Computed values

Q: What does r2SCAN+rVV10 give for a Si atom (in Cl2H3N2Si; bonded to N and 2 Cl, and to N of the surface) of the adsorbed product of the step N-SiCl3* + N2H4 → N-SiCl2(NHNH2)* + HCl (earlier: SiCl4 binds at N-H and loses Cl as HCl) on β-Si3N4 (0001) with surface densities of 6.0 nm⁻² for NH2 and 6.0 nm⁻² for NH (θ = 0.67 nm⁻²) (remark: the product may have lower forms)?
A: The bond length Si-N is 1.70 Å, the bond length Si-Cl is 2.07 Å, the bond length Si-N (to the surface) is 1.67 Å and the height above the adsorbate-free surface's top heavy atom is 1.6 Å.